According to r²SCAN+U, CoF3 [C2/c] has an electron mass (along b) of 12 m_e, an electron mass (at 22° from a) of 21 m_e and an electron mass (at 22° from the normal to the ab plane) of 30 m_e.

At the DFT (r2SCAN) level, CaLaMg14 [P-6m2] shows a permittivity at 633 nm (ε1) of -24 and a permittivity at 633 nm (ε2) of 12.

At the DFT (r2SCAN) level, CdCu4Er [F-43m] shows a states at the Fermi level per eV per atom of its element (Er 5d) of 0.69, a states at the Fermi level per eV per atom of its element (Cu 3d) of 0.11 and a states at the Fermi level per eV per atom of its element (Cd 4d) of 0.007.

At the r²SCAN+rVV10 level, Au2K2NpTe4 [C2/m] shows a magnetisation of 0.14 T and a spin polarisation at Fermi level of 60 %.

According to DFT (r2SCAN), Au3Zr [Pmmn] has an elastic constant (C11) of 255 GPa, an elastic constant (C12) of 111 GPa, an elastic constant (C13) of 109 GPa, an elastic constant (C22) of 200 GPa, an elastic constant (C23) of 145 GPa and an elastic constant (C33) of 253 GPa.

At the DFT (r2SCAN) level, Ce2CoRu3 [R-3m] shows a volume of 17.2 Å³/atom.

According to DFT (r2SCAN), Rb3TlO3 [P21/c] has a distance to the next valence band of 0.00 eV.

According to hybrid DFT (HSE06), B4BaO7 [Pmn21] has a theoretical band gap of 8.73 eV.

According to DFT (r2SCAN), Al2CuNi3Zr2 [P3m1] has a bulk modulus of 154 GPa.

At the DFT (r2SCAN) level, AuGa2Hf2 [P4/mbm] shows a theoretical band gap with spin-orbit coupling of 0.00 eV.

According to DFT (r2SCAN), InIrZr6 [R-3] has a mean Bader basin volume (Zr) of 18.7 Å³, a mean Bader basin volume (Ir) of 31.1 Å³ and a mean Bader basin volume (In) of 28.2 Å³.

At the DFT (r2SCAN) level, SrLaSn2 [P4/mmm] shows a field gradient Vzz (Sr) of -3.45 ×10²¹ V/m², a field gradient's asymmetry (Sr) of 0.00, a quadrupole coupling size (Sr) of 25.5 MHz, a highest NQR line (Sr) of 4.25 MHz, a field gradient Vzz (La) of -5.55 ×10²¹ V/m² and a field gradient's asymmetry (La) of 0.00.

According to DFT (r2SCAN), Ca2InN2 [C2/m] has a hydrostatic bulk modulus of 71.3 GPa.

At the r²SCAN+rVV10 level, CrAsTe4 [P2/m] shows a plasma frequency of 2.49 eV, a rms Fermi velocity of 4.29 ×10⁵ m/s, a resistivity times mean free path of 36.9 ×10⁻¹⁶ Ω m², a lowest plasma frequency of 1.79 eV, a highest plasma frequency of 3.07 eV and a resistivity times mean free path along best axis of 25.5 ×10⁻¹⁶ Ω m².

According to DFT (r2SCAN), GaHfPd [P63/mmc] has a field gradient Vzz (Hf) of -11.4 ×10²¹ V/m², a field gradient's asymmetry (Hf) of 0.01, a quadrupole coupling size (Hf) of 928 MHz, a highest NQR line (Hf) of 199 MHz, a field gradient Vzz (Pd) of 10.1 ×10²¹ V/m² and a field gradient's asymmetry (Pd) of 0.01.

At the DFT (r2SCAN) level, Hf2FeB2 [Cmmm] shows a field gradient Vzz (B) of -0.15 ×10²¹ V/m², a field gradient's asymmetry (B) of 0.21, a quadrupole coupling size (B) of 0.152 MHz and a highest NQR line (B) of 0.077 MHz.

According to DFT (r2SCAN), Co5Si3 [P63/mcm] has an interband ε2 (0.5 eV) of 45, an interband ε2 (0.75 eV) of 22, an interband ε2 (1 eV) of 18, an interband ε2 (1.25 eV) of 19, an interband ε2 (1.5 eV) of 20 and an interband ε2 (2 eV) of 19.

At the r²SCAN+rVV10 level, ThSb2 [P4/nmm] shows a nearest neighbours (Sb–Sb) of 3.10 Å and a nearest neighbours (Th–Sb) of 3.21 Å.

At the DFT (r2SCAN) level, C5Hf5Ti [C2/m] shows a states at the Fermi level of 0.29 per eV per atom.

At the DFT (r2SCAN) level, Fe8Zn [I4/mmm] shows a bulk modulus of 163 GPa.

According to r²SCAN+U, GeMoO4 [I41md] has an other spins edge below the valence band top of 1.41 eV and an other spins edge above the conduction band bottom of 1.29 eV.

At the DFT (r2SCAN) level, WPt3 [Pmmn] shows an absorption of a small sphere in water (400 to 700 nm) of 7.0 μm²/μm³ and an absorption of a small sphere in water (700 to 1350 nm) of 2.9 μm²/μm³.

According to DFT (r2SCAN), MgPd6Rh [P4/mmm] has a colour CIELAB (L*) of 86, a colour CIELAB (a*) of 1, a colour CIELAB (b*) of 3 and a colour CIELAB (C*) of 3.

At the DFT (r2SCAN) level, IrMg2Ni3 [P63/mmc] shows a quadrupole coupling size (Ni) of 4.01 MHz and a highest NQR line (Ni) of 2.01 MHz.

At the DFT (r2SCAN) level, SrLaAgGe [F-43m] shows a reflectance (450 nm) of 63 %, a reflectance (550 nm) of 57 %, a reflectance (633 nm) of 49 % and a reflectance (650 nm) of 47 %.

According to DFT (r2SCAN), Al3Ba2Pd [P63/mmc] has a mean Bader basin volume (Ba) of 27.3 Å³, a mean Bader basin volume (Pd) of 29.9 Å³ and a mean Bader basin volume (Al) of 22.9 Å³.

According to DFT (r2SCAN), AgCr2MgO8 [C2/m] has an electron mass (along b) of 9.6 m_e, an electron mass (at 7° from [10−1]) of 11 m_e and an electron mass (at 11° from [101]) of 44 m_e.

At the r²SCAN+rVV10 level, Cl2I2TeTl6 [C2/m] shows a theoretical least direct gap with spin-orbit coupling of 1.44 eV.

According to DFT (r2SCAN), C2GeV4Zn [P-6m2] has a bulk modulus of 181 GPa.

According to DFT (r2SCAN), Hf5Se4 [I4/m] has a formation energy of -1.06 eV/atom.

According to DFT (r2SCAN), Hf2ZrNi4Ge4 [Immm] has a colour CIELAB (L*) of 76, a colour CIELAB (a*) of -2, a colour CIELAB (b*) of 3 and a colour CIELAB (C*) of 3.

According to DFT (r2SCAN), GaNi12Sn3 [P4/mmm] has a shear modulus of 87.7 GPa, a Young's modulus of 228 GPa, a Poisson ratio of 0.30, a density of 9.63 g/cm³, a hydrostatic bulk modulus of 189 GPa and a universal anisotropy index of 0.47.